Computed values

At the HSE06 level, Ho1 Na2 Pr1 S4 [P2/m] (remark: 4f levels left out) shows a theoretical direct band gap of 3.09 eV.
At the HSE06 level, C22H16N2O2 [P-1] shows a theoretical direct band gap of 1.99 eV and a theoretical band gap with SOC of 1.81 eV.